r2SCAN+SOC predicts that tetragonal Sn3Pb5S2Se4Te2 (I4/mmm) (remark: doubtful: it includes the strain energy of another functional's geometry) has an energy of mixing from Sn4SSe2Te and Pb4SSe2Te in the P4/mmm structure of 7.372 meV/atom.